First-principles data

Compound & Space group & System & Theory & Remark & Anisotropic ¹⁹⁵Pt hyperfine coupling constant b (A∥ = a + 2b) [MHz] \\
\hline
tetragonal SrTiO$_{3}$ & I4/mcm & Pt substitutional on Ti (PtTi), charge -1, spin 1/2, about C1 symmetry, nucleus: Pt with 6 O at 2.00 to 2.17 Å, part of the defect and with the most spin & DD-PBE0 on HSE06 geometries & transition-metal guests' couplings missed their lab check; some of the distortion may be the host's own; the orbital term is left out, and may be large & 248 \\
alpha-Al2O3 & R-3c & Pt on Al's site, charge -2, spin 1/2, about C1 symmetry, nucleus: Pt with 3 O at 2.01 to 2.12 Å, part of the defect and with the most spin & DD-PBE0 on HSE06 geometries & transition-metal guests' couplings missed their lab check; this charge is never the stable one; the orbital term is left out, and may be large & -281 \\